Computed values

[HSE06 hybrid DFT] Al₃NAs₂ (I4̄m2): computed direct band gap = 0.993 eV